crystal	symmetry	method	remark	formation enthalpy [eV atom⁻¹]
AlTi2N	P63/mmc, No. 194	DFT (LDA)	-	-1.4
CdNaCsTe2	I-4m2, No. 119	DFT-PBEsol	-	-0.8
CuRbSe	I4/mmm, No. 139	DFT-HSE06	doubtful: it includes the strain energy of another functional's geometry	-0.8
MgPb3Se4	P4/mmm, No. 123	r2SCAN+SOC	-	-0.7
Ga3Co6Nb2Ta	Immm, No. 71	DFT-PBEsol	-	-0.4
GaSr2O4	I4/mmm, No. 139	DFT-PBEsol	-	-2.3
Au2GaSb	R-3m, No. 166	LAK	doubtful: it includes the strain energy of another functional's geometry	0.0
V2YLaO8	I-4m2, No. 119	DFT (LDA)	-	-3.3
Rh2MoW	Pmmm, No. 47	DFT-r2SCAN	-	-0.2
In2LiPtTi2	P-6m2, No. 187	DFT-r2SCAN	-	-0.4
SnIn2CdO6	R-3, No. 148	DFT-r2SCAN	-	-1.7
KH2PO3S	Cm, No. 8	MACE-MPA-0 (machine-learned potential)	-	-1.6
Pb3SSe2	P-3m1, No. 164	DFT-r2SCAN	-	-0.7
GaAu2Mg	P4/mmm, No. 123	TM	-	-0.3
NbPbP2O8	C2/m, No. 12	SevenNet-0 (machine-learned potential)	-	-2.2
In2ZnO2Se2	C2, No. 5	DFT-PBEsol	-	-0.9